DFT results

crystal  symmetry  system  functional  result
CdCs₃H₅  I4/mcm  -  HSE06 hybrid DFT  calculated min. direct gap 3.56 eV
layered LiCoO2  R-3m  -  r2SCAN+U  lattice thermal conductivity along the least conductive direction at 300 K (BTE, r2SCAN) 8.40 W m-1 K-1; anisotropy factor κ_lat(max)/κ_lat(min) at T = 300 K from the BTE with the r2SCAN meta-GGA 4.91; r2SCAN average phonon linewidth-to-frequency ratio at 300 K 1.4 %; LTC in the direction of easiest heat flow at 300 K from the phonon Boltzmann equation at the r2SCAN level 41.27 W m-1 K-1; phonon MFP at 50% of cumulative κ_L at 300 K from the Boltzmann transport equation with r2SCAN 29.4 nm; isotope-pure κ_ph at T = 300 K, averaged over directions (BTE, r2SCAN) 30.75 W m-1 K-1
type-I clathrate Ag₃Ba₄Si₂₀  -  -  r2SCAN meta-GGA  enthalpy of formation -0.22 eV/atom
ZrHgO₃  C2/m  -  r2SCAN+D4  static dielectric constant ε_0 11.5
LiSr3SbO6  R-3c  -  r2SCAN meta-GGA  total magnetic moment per atom 0.00 μB/atom
CsSn5  P6/mmm  wavelength: 633, thickness: 10  DFT (PBEsol)  minimum ħω_p over polarizations 2.04 eV; second-highest principal plasma energy divided by the highest 1; R(633 nm) 69 %; plasmonic quality factor −ε_1/ε_2 at 633 nm 1.15; CIE 1976 lightness (L*) 86; CIELAB red–green component 2
Al₂Zn₃Te₆  R3  -  perturbation theory (r2SCAN)  electronic contribution to the dielectric constant as entered in AMSET 7.4
TlRh₂Mg  Fm3̄m  -  r2SCAN meta-GGA  300 K resistivity of 8-nm-wide square nanowires calculated with the r²SCAN functional 24.2 μΩ·cm